Crystal, Symmetry, Case, Method, Remark, Result
monoclinic HfZr3S3Se5, #8, -, HSE06+D3, -, computed VBM–CBM gap 1.1 eV
SrMgAl3, I-4m2, -, DFT-LDA, -, "near-Fermi-level density of states (DOS, window half-width ≈ 0.2 eV) 0.267 states/eV per atom"
orthorhombic YSeCl, #59, -, MS1, -, absorption edge at α = 10 μm⁻¹ 3.504 eV; reflectivity R(λ = 589 nm) 15.70 %; optical constant n at 589 nm 2.312; optical extinction coefficient at a wavelength of 589 nm 0.000; optical constant n at 193 nm 2.218; optical extinction coefficient at a wavelength of 193 nm 1.047
monoclinic Ag5S2Cl, #12, -, DFT (PBEsol), -, hole eff. mass (directional harmonic avg.) 0.668 m_e
tetragonal VZrInAl, #99, -, r2SCAN+SOC, doubtful, average v_F 3.271 10⁵ m/s
tetragonal Ba3SrNi2As2O12, #115, -, CHGNet 0.3.0 (machine-learned potential), -, lowest optical phonon frequency at Γ (imaginary shown as negative) 52.73 cm^-1
monoclinic MnAu8Cu2, #12, -0.75% (100) biaxial strain, DFT (PBEsol), -, average volume per atom 16 Å^3/atom
tetragonal Ba6MgHg, #139, -, DFT (PBEsol), -, average volume per atom 48 Å^3/atom
tetragonal Co2WSi3, #115, +0.8% (001) biaxial strain, SOGGA, -, strain energy 2.005 meV/atom; average of the two in-plane principal stresses (tension taken as positive) 3.086 GPa
tetragonal CrFe5Ga2, #139, -, DFT (PBEsol), -, D_calc 8.820 g cm⁻³; avg. NN distance r_NN 2.412 angstrom; cell length a 3.968 angstrom; c lattice constant 11.26 angstrom; mean Ga-site bond distance (CN = 14) 2.617 angstrom
CuAgSb2O4, P1, -, MACE-MPA-0 (machine-learned potential), without LO-TO splitting, highest-frequency Γ mode without LO–TO splitting 549 cm^-1
cubic potassium manganese chloride (KMnCl3), #221, -, HSE06 hybrid DFT, -, computed VBM–CBM gap 5.4 eV
orthorhombic FeInSi2, #63, -, SevenNet-0 (machine-learned potential), doubtful: it relaxed to a cell whose proportions differ from the given one's by over 8%; without LO-TO splitting, highest-frequency Γ mode without LO–TO splitting 387 cm^-1
tetragonal CoFe3Ni4, #123, [100]–[001] shear strain: +1.5%, DFT (PBEsol), -, avg. NN distance r_NN 2.449 angstrom; shortest Fe nearest-neighbour distance 2.452 angstrom; longest Fe bond length in the first coordination shell 2.513 angstrom
Zn3InAlTe6, R3, -, HSE06 hybrid DFT, -, ΔE_f -0.6 eV/atom
trigonal BaSrIr2O6, #156, -, rev-vdW-DF2, -, computed VBM–CBM gap 0.0 eV